DFT results

With GGA-PBEsol, we obtain for a Ba atom occupying a Sr lattice site in cubic SrPtSi (space group P213) (1 out of 8) a density of electronic states g(E) within roughly 0.4 eV on either side of the Fermi level of 0.254 states/eV per atom. Calculations on hexagonal KCo2In9 (space group P6/mmm) with r2SCAN+rVV10 yield a density of electronic states g(E) within roughly 0.4 eV on either side of the Fermi level of 0.281 states/eV per atom. Calculations on a sheet of HfVO4 with GGA-PBEsol (remark: doubtful) yield a density of electronic states g(E) within roughly 0.4 eV on either side of the Fermi level of 0.473 states/eV per atom and a spin polarisation near the Fermi level of 99.17 %. Calculations on HfZrC2 (space group R-3m) (under +1% of biaxial strain in the (0001) plane ({111} on the underlying cubic axes)) with GGA-PBEsol yield a density of electronic states g(E) within roughly 0.4 eV on either side of the Fermi level of 0.161 states/eV per atom. Calculations on an As atom occupying a Ge lattice site in cubic Mn2IrGe (space group F-43m) (1 out of 8) with GGA-PBEsol yield a density of electronic states g(E) within roughly 0.4 eV on either side of the Fermi level of 0.708 states/eV per atom, a spin polarisation near the Fermi level of 76.44 %, a total magnetic moment per cell of 25.02 μ_B and a largest local magnetic moment (spin contribution) of 3.126 μ_B. Calculations on a Ga atom occupying a Si lattice site in cubic Cr3Si (space group Pm-3n) (1 out of 8) with optB86b-vdW yield a density of electronic states g(E) within roughly 0.4 eV on either side of the Fermi level of 0.685 states/eV per atom. With r²SCAN, we obtain for a Zr atom occupying a Ti lattice site (site 2 of 3) in orthorhombic TaTi3Si4 (space group Pmmm) (1 out of 12) a density of electronic states g(E) within roughly 0.4 eV on either side of the Fermi level of 0.542 states/eV per atom. Calculations on a Pt atom occupying a Pd lattice site (site 2 of 3) in orthorhombic SrZrPd4Ga4 (space group Cmm2) (1 out of 12) with GGA-PBE yield a density of electronic states g(E) within roughly 0.4 eV on either side of the Fermi level of 0.593 states/eV per atom.